Computed values

According to PBEsol, As$_3$CuGe$_2$ in No. 9 (0.5 GPa) has an average volume per atom of 22 A^3/atom. According to HSE06, HfMg$_2$Pb in No. 123 ([100], [001] shear strain component = +6.75%) has a near-Fermi-level density of states (DOS, window half-width ≈ 0.2 eV) of 0.364 states/eV per atom, an average Fermi velocity of 6.865 10⁵ m/s, an E(ε) − E(0) of 14.45 meV atom⁻¹ and a shear stress τ of 3.101 GPa. According to PBEsol, FeGeMnRh in No. 216 (under biaxial strain of -2.4% in the (111) plane) has an a of 5.769 Å, a density of 9.917 g/cm3, an avg. NN distance r$_{NN}$ of 2.467 Å, a smallest first-neighbour distance of iron of 2.460 Å, a longest Fe bond length in the first coordination shell of 2.610 Å and a lattice strain Δd/d$_0$ of the (111) planes of 2.147 %. According to MACE-MPA-0 (machine-learned potential), Hf2Ag2ZnF14 in C2/m (at 7.5 GPa) has an average volume per atom of 13 A^3/atom.